DFT results

Within LAK ΔSCF on r²SCAN geometries, a Ga atom (neighbours O at 1.83, 1.84, 1.88 and 1.92 Å; nearest metal Ga at 3.09 Å; 2.63 Å from the defect) at an O vacancy (charge +2; the missing O was bonded to 2 Ga and 1 Zn; nearest metals Ga at 2.3 Å, Ga at 2.5 Å, Ga at 2.6 Å, Zn at 3.1 Å and Ga at 3.4 Å) in amorphous gallium-zinc oxide (2:1 Ga:Zn) (remark: not checked against measurements; a learned potential made the glass; without the cell's charged background, about 0.2 eV higher per unit of positive charge) is found to have a core-level Ga 2p binding-energy shift (relative to its element's mean in the defect-free film) of 0.48 eV.

A Ga atom (bonded to 3 N at 1.96 to 2.00 Å; 1.9 Å from the defect's centre; 6.1 Å into the Al0.25Ga0.75N from the interface at the N face (000-1) of GaN) at an N vacancy (charge 0; spin moment 1 μB; 6.1 Å into the Al0.25Ga0.75N from the interface at the Ga face (0001) of GaN) in a stack of pseudomorphic Al0.25Ga0.75N on GaN(0001) was studied in PBEsol ΔSCF on HSE06 geometries (remark: atoms' shifts narrowly missed their lab check; one small model of the interface; the alloy is an ordered stand-in; the mean of any spin-split line; includes this model's interface dipole), where its core-level Ga 2p binding-energy shift (relative to the mean line inside the GaN without the defect) equals -0.20 eV.

A Ga atom (with a share of the trapped electrons; neighbours O at 1.91, 1.98, 2.08 and 2.10 Å; nearest metal In at 2.75 Å; 1.63 Å from the defect) at an O vacancy holding one H (charge -1; as H on metal; the missing O was bonded to 1 In and 2 Ga; nearest metals Ga at 1.6 Å, In at 1.7 Å, Ga at 2.1 Å, Ga at 3.2 Å and Ga at 3.8 Å) in amorphous indium-gallium oxide (1:2 In:Ga) was studied in HSE06 ΔSCF on r²SCAN geometries (remark: not checked against measurements; a learned potential made the glass; metals trap two of the electrons, and in HSE06 such forms are almost never as stable as charge +1; without the cell's charged background, about 0.2 eV higher per unit of positive charge), where its core-level Ga 2p binding-energy shift (relative to its element's mean in the defect-free film) equals -0.29 eV.

A Ga atom (with a share of the trapped electrons; neighbours O at 1.86, 1.91 and 2.00 Å; nearest metal In at 2.85 Å; 3.43 Å from the defect) at an O vacancy holding one H (charge -1; as H on metal; the missing O was bonded to 2 In and 2 Ga; nearest metals Ga at 1.8 Å, In at 2.3 Å, In at 2.6 Å, Ga at 3.4 Å and Ga at 3.5 Å) in amorphous In-Ga oxide (In:Ga = 3:1) was studied in HSE06 ΔSCF on r²SCAN geometries (remark: not checked against measurements; a learned potential made the glass; the structure isn't a minimum in HSE06; it may ionize in a larger cell; metals trap two of the electrons, and in HSE06 such forms are almost never as stable as charge +1; includes a lasting rearrangement of the glass; without the cell's charged background, about 0.2 eV higher per unit of positive charge), where its core-level Ga 2p binding-energy shift (relative to its element's mean in the defect-free film) equals -0.91 eV.